Calculated properties

elementary step RuCl₂(CO)₃* + Al* → RuCl(CO)₃* + AlCl* on Ru(0001); rev-vdW-DF2 (remark: this method missed its lab check); activation barrier with respect to the separately adsorbed reactants: 0.27 eV
reaction Mo((CH3)3CN)2Cl2* + Al(CH3)3* → Mo((CH3)3CN)2Cl* + Al(CH3)3Cl* on Mo(110); rev-vdW-DF2 (remark: this method missed its lab check; only an estimate, as no saddle converged; the top lies below the separated reactants or products); activation barrier with respect to the separately adsorbed reactants: 0.85 eV